Simulation summary

hydroxyl-covered wurtzite-type ZnO(0001) bearing 5.6 bridge-bonded OH groups per square nanometer, surface Zn atom (bonded to 4 O; 1.2 Å below the adsorbate-free surface's top heavy atom; one of 2 alike) beside the adsorbed product of the step O-H* + O-InMe2* → (O)2InMe* + CH4 (earlier: InMe3 binds at O-H and loses Me as CH4), coverage 0.92 per nm² / PBEsol ΔSCF on r²SCAN+rVV10 geometries (remark: its lab check passed, but had no case like this; the slab has an unscreened polarization field; the slab's own field lowers the top's lines by roughly 0.2 eV against the substrate's; the product may have lower forms) / core-level Zn 2p3/2 binding-energy shift (relative to the substrate's own line) 0.37 eV